{"formula": "Ir6Nb4Ta3", "sg": "R-3m, #166", "xc": "r2SCAN", "heat of formation [eV/atom]": -0.59}
{"formula": "MoSbBi", "sg": "C2/m", "xc": "optB88-vdW", "remark": "doubtful: it includes the strain energy of another functional's geometry", "heat of formation [eV/atom]": 0.15}
{"formula": "AlC2Nb2Ti", "sg": "P6_3/mmc, #194", "xc": "r2SCAN", "heat of formation [eV/atom]": -0.80}
{"formula": "Co2Cu3IrRh2", "sg": "Fmmm, #69", "xc": "MACE-MPA-0 (machine-learned potential)", "heat of formation [eV/atom]": 0.13}